First-principles data

Task: estimate the PET-OMat-S+D3(BJ) (machine-learned potential) result for ordered In0.6Al0.4P0.2Sb0.8 (Cm, monoclinic).
Answer: enthalpy of formation -0.08 eV atom⁻¹

Q: What does DFT (PBEsol) give for Sr6TaS8 (Fm-3m)?
A: The enthalpy of formation is -1.89 eV atom⁻¹.

Q: What does BLYP+D3(BJ) give for SnSiO3 (R3m, rhombohedral) (remark: doubtful)?
A: The enthalpy of formation is -1.96 eV atom⁻¹.

Task: estimate the TM result for wurtzite HgS.
Answer: enthalpy of formation -0.12 eV atom⁻¹
In experiments on HgS (α (cinnabar), P3121), the formation enthalpy is -58.2 kJ/mol (298 K).

Q: What does r2SCAN meta-GGA give for Sc2IrCrO8 (Cmmm, orthorhombic)?
A: The enthalpy of formation is -2.31 eV atom⁻¹.

Q: What does HSE06 hybrid DFT give for Co2Ni3Al3 (P4/mmm, tetragonal)?
A: The enthalpy of formation is -0.25 eV atom⁻¹.

Task: estimate the DFT (PBEsol) result for La2GaAl2Ge (P-6m2, hexagonal).
Answer: enthalpy of formation -0.68 eV atom⁻¹

Task: estimate the DFT (PBEsol) result for CoAg (R-3m, rhombohedral) (spins ferromagnetic).
Answer: enthalpy of formation 0.45 eV atom⁻¹